Ru (0001), bare, TiI4 adsorbed on a full inhibitor layer of butanethiol (bound by BuSH → C4H9S* + ½ H2; 5.7 per nm²), less one molecule per cell,, surface cell area 1.57 nm²
functional: optB88-vdW//r2SCAN+rVV10
remark: not checked against measurements; the adsorbed precursor is ionized, so this holds only at about one per cell
molecular adsorption energy (negative if bound): -1.15 eV

bare Cu(111), bis(1-dimethylamino-2-propoxo)copper adsorbed, 1.48 nm² cell
functional: RPBE//r2SCAN+rVV10
remark: not checked against measurements; a lower, reacted state exists
molecular adsorption energy (negative if bound): 0.23 eV

bare TiN(100), Mo(CO)6 adsorbed on a full inhibitor layer of pyridine (bound by pyridine → C5H4N* + ½ H2; 4.5 per nm²), less one molecule per cell,, 1.78 nm² cell
functional: rev-vdW-DF2//r2SCAN+rVV10
remark: not checked against measurements; its electronic state is in doubt
molecular adsorption energy (negative if bound): -0.43 eV

amorphous SiO2 with 4.1 OH per nm², tetrakis(dimethylamido)hafnium adsorbed on a full inhibitor layer of octylphosphonic acid (bound by OctPO3H2 + OH* → PC8H18O3* + H2O; 4.1 per nm²), less one molecule per cell,, 1.45 nm² cell
functional: HSE06-D3(BJ)//r2SCAN+rVV10
remark: not checked against measurements; one patch of a glass that a learned potential made; the reference layer relaxed to a lower form; the slab has a lower form
molecular adsorption energy (negative if bound): -0.82 eV

a-HfO2 (6.7 OH/nm²), HfCl4 adsorbed on a full inhibitor layer of p-toluidine (bound by toluidine + OH* → C7H8N* + H2O; 4.2 per nm²), surface cell area 1.19 nm²
functional: ωB97M-V//r2SCAN+rVV10
remark: not checked against measurements; one patch of a glass that a learned potential made
molecular adsorption energy (negative if bound): -0.45 eV

W(110) surface covered by half a monolayer of oxygen on triply coordinated sites in a (2×1) pattern, MoCl5 adsorbed on a full inhibitor layer of aniline (bound by aniline → C6H6N* + ½ H2; 3.5 per nm²), surface cell area 1.70 nm²
functional: optB88-vdW//r2SCAN+rVV10
remark: not checked against measurements; the adsorbed precursor is ionized, so this holds only at about one per cell
molecular adsorption energy (negative if bound): -0.98 eV